At the r2SCAN+rVV10 level, the (101) facet of FeNiTi4 (P4/mmm) (film thickness 11.3 Å) shows a density of states within about 0.2 eV of the Fermi level of 0.953 states/eV per atom.
According to PBEsol, the (010) facet of Pt2ScSi (Cmcm) (film thickness 9.8 Å) has a density of states within about 0.2 eV of the Fermi level of 0.326 states/eV per atom.
At the r2SCAN+SOC level, the (10-11) facet of In4IrRh2 (R-3m) (film thickness 3.8 Å) shows a density of states within about 0.2 eV of the Fermi level of 0.615 states/eV per atom.
At the LDA level, the (100) surface of WZnAl2 (I-4m2) (5.5 Å film) shows a density of states within about 0.2 eV of the Fermi level of 0.897 states/eV per atom.
According to TASK, the (10-10) facet of PtSrZn (P-62m) (film thickness 6.3 Å) has a density of states within about 0.2 eV of the Fermi level of 0.282 states/eV per atom.
According to HSE06, the (101) facet of Mo4RhV5 (P4/mmm) (film thickness 5.9 Å) has a density of states within about 0.2 eV of the Fermi level of 0.537 states/eV per atom.
At the r2SCAN+rVV10 level, Pt4NiAg (P4/mmm) shows a density of states within about 0.2 eV of the Fermi level of 0.734 states/eV per atom, a spin polarisation near the Fermi level of -18.99 % and a largest spin moment on one atom of 1.074 μB.
According to MVS, a (110) film of AlMoRu2 (roughly 8 Å in thickness, outermost Ru sites occupied by Pt) has a density of states within about 0.2 eV of the Fermi level of 0.593 states/eV per atom.
At the LDA level, Hf3S4Te2 (C2/m) shows a density of states within about 0.2 eV of the Fermi level of 0.153 states/eV per atom.
At the HSE06 level, the (100) facet of CuMnNi2 (I4/mmm) (film thickness 5.4 Å) shows a density of states within about 0.2 eV of the Fermi level of 0.270 states/eV per atom, a spin polarisation near the Fermi level of 13.07 % and a largest spin moment on one atom of 4.278 μB.
According to HSE06, the (100) facet of PdSn2SrZn (P4/nmm) (film thickness 4.5 Å) has a density of states within about 0.2 eV of the Fermi level of 0.436 states/eV per atom.
At the PBEsol level, the (100) facet of LaPdRuSi2 (I-4m2) (film thickness 8.2 Å) (remark: doubtful) shows a density of states within about 0.2 eV of the Fermi level of 0.621 states/eV per atom.
According to HSE06, the (100) facet of As2BaIrMn (I-4m2) (film thickness 5.9 Å) (remark: not the ground state) has a density of states within about 0.2 eV of the Fermi level of 0.270 states/eV per atom, a spin polarisation near the Fermi level of 39.23 % and a largest spin moment on one atom of 4.140 μB.
According to SCAN+rVV10, the (110) facet of Ir4Ru (I4/m) (film thickness 4.3 Å) has a density of states within about 0.2 eV of the Fermi level of 1.892 states/eV per atom.
At the HISS level, the (110) facet of EuHg (Pm-3m) (film thickness 8.1 Å) (remark: doubtful) shows a density of states within about 0.2 eV of the Fermi level of 0.696 states/eV per atom.
According to r²SCAN, a (010) film of ZrTaC2 (about 9 Å thick, with Mo for the outermost Ta) has a density of states within about 0.2 eV of the Fermi level of 0.331 states/eV per atom.
According to TM, the (100) surface of Mg5In (Amm2) (6.5 Å film) has a density of states within about 0.2 eV of the Fermi level of 0.554 states/eV per atom.
At the MS-B86bl level, the (010) surface of Pd2In (Pnma) (8.4 Å film) shows a density of states within about 0.2 eV of the Fermi level of 0.438 states/eV per atom.
At the HSE12 level, the (100) facet of HfNb2Sn (P2_1/m) (film thickness 12.7 Å) shows a density of states within about 0.2 eV of the Fermi level of 0.608 states/eV per atom.
At the r²SCAN level, the (110) surface of CrRh2Te4 (C2/m) (3.8 Å film) shows a density of states within about 0.2 eV of the Fermi level of 0.515 states/eV per atom, a spin polarisation near the Fermi level of 16.68 % and a largest spin moment on one atom of 3.763 μB.
According to r²SCAN, the (100) facet of RhY3 (Pnma) (film thickness 3.5 Å) has a density of states within about 0.2 eV of the Fermi level of 1.479 states/eV per atom.
According to HSE06, the (11-20) facet of CuIr4RuW2 (P3m1) (film thickness 4.1 Å) has a density of states within about 0.2 eV of the Fermi level of 0.689 states/eV per atom.
According to r²SCAN, the (001) facet of AlCo8 (I4/mmm) (film thickness 3.5 Å) has a density of states within about 0.2 eV of the Fermi level of 0.616 states/eV per atom and a largest spin moment on one atom of 1.964 μB.
According to HISS, SnTe4Zr (P2/m) (remark: doubtful) has a density of states within about 0.2 eV of the Fermi level of 0.236 states/eV per atom.
According to r2SCAN+SOC, the (11-20) facet of AuBa2Mg (R3m) (film thickness 4.7 Å) (remark: doubtful) has a density of states within about 0.2 eV of the Fermi level of 0.853 states/eV per atom.
According to PBEsol, a (101) film of Au4Rh (thickness ≈ 10 Å, indexed as {531} in the underlying cubic cell, Cu substituted for the outermost Au) (remark: doubtful) has a density of states within about 0.2 eV of the Fermi level of 0.842 states/eV per atom.
At the r²SCAN level, the (10-10) facet of ordered W0.625Mo0.375 (R32) (film thickness 6.1 Å) shows a density of states within about 0.2 eV of the Fermi level of 0.908 states/eV per atom.
According to PBEsol, the (110) facet of Ga4PdSc5 (P4/mmm) (film thickness 4.7 Å) has a density of states within about 0.2 eV of the Fermi level of 1.115 states/eV per atom.
At the r²SCAN level, the (110) facet of AgY4Zn (P4/mmm) (film thickness 12.5 Å) shows a density of states within about 0.2 eV of the Fermi level of 1.270 states/eV per atom.
At the r2SCAN+D3(BJ) level, the (11-20) surface of Sc4GaC2Bi (P-6m2) (6.7 Å film) shows a density of states within about 0.2 eV of the Fermi level of 0.265 states/eV per atom.
At the HSE06 level, the (110) facet of GaTi3Zn2 (P4/mmm) (film thickness 5.9 Å) (remark: doubtful: the k-mesh, or the interpolation on it, may be too coarse) shows a density of states within about 0.2 eV of the Fermi level of 0.574 states/eV per atom.
According to PBEsol, the (0001) surface of TiMo4 (R-3m) (9.1 Å film) has a density of states within about 0.2 eV of the Fermi level of 0.787 states/eV per atom.